Computed values

perovskite-type BaTiO₃ incorporating 1 Ga on the Ti sublattice and 1 H in the interstices per 8 formula units, lowest-energy configuration found, zero stress, space group P1 | r²SCAN+rVV10 (remark: not checked against measurements) | average length of the bonds to barium: 2.832 angstrom | length of the shortest bond to any barium atom: 2.703 angstrom | effective number of nearest neighbors around Ba: 11.8 | maximum deviation of barium from its ideal crystallographic position: 0.18 angstrom | average length of the bonds to titanium: 1.952 angstrom | length of the shortest bond to any titanium atom: 1.842 angstrom